DFT (PBEsol) gives a 2D sheet of In<sub>2</sub>Ga<sub>2</sub>S<sub>3</sub>Se (remark: doubtful) an electron affinity of 4.29 eV. PBEsol+U+SOC predicts that the (010) surface of MoInO4 in Cmmm (6.8 Å film) has an electron affinity of 5.03 eV. hybrid DFT (HSE06) gives the (001) surface of NaAsS2 in C2/c (8.2 Å film) an electron affinity of 3.56 eV. mBEEF predicts that a 2D sheet of ordered WS<sub>1.5</sub>Te<sub>0.5</sub> (remark: doubtful) has an electron affinity of 4.58 eV. DFT (r2SCAN) predicts that a (112̄0)-oriented surface of Na₂ThF₆ in P3̄1m (5.6 Å slab) has an electron affinity of 1.62 eV. WC predicts that the MgHgBeS<sub>3</sub>(11-20) surface in P3m1, No. 156 (7.7 Å thick) has an electron affinity of 3.95 eV. hybrid DFT (HSE06) predicts that the (110) surface of Mg2C in Fm-3m (11.5 Å film) has an electron affinity of 3.12 eV. MS0 gives the Ba<sub>2</sub>AgSbO<sub>6</sub>(100) surface in I4/m, No. 87 (8.4 Å thick) an electron affinity of 5.01 eV. DFT (PBEsol) gives the (11-20) surface of SnGeSeTe in R3m (6.3 Å film) an electron affinity of 4.22 eV. DFT (PBEsol) gives the (11-20) surface of BaReF6 in R-3m (3.7 Å film) an electron affinity of 3.63 eV. DFT (r2SCAN) predicts that a slab model of the (001) surface of YScSb<sub>2</sub> (thickness ≈ 8 Å, indexed as {110} in the underlying cubic cell, As substituted for the outermost Sb) has an electron affinity of 3.43 eV. HISS gives the MgZn<sub>2</sub>O<sub>3</sub>(010) surface in Cc, No. 9 (9.6 Å thick) an electron affinity of 2.91 eV. vdW-DF-C09 predicts that a 2D sheet of KPb<sub>2</sub>C<sub>2</sub>O<sub>6</sub>F in P6<sub>3</sub>/mmc, No. 194 (1L) has an electron affinity of 1.96 eV. EV93 gives a 2D sheet of PdSe<sub>6</sub>I<sub>2</sub> in P-1, No. 2 (4L) an electron affinity of 4.20 eV. hybrid DFT (HSE06) predicts that the K<sub>3</sub>NbO<sub>2</sub>S<sub>2</sub>(110) surface in Fmm2, No. 42 (17.2 Å thick) has an electron affinity of 2.16 eV. hybrid DFT (HSE06) predicts that the (11-20) surface of LaInO3 in P63/mmc (7.6 Å film) has an electron affinity of 2.32 eV.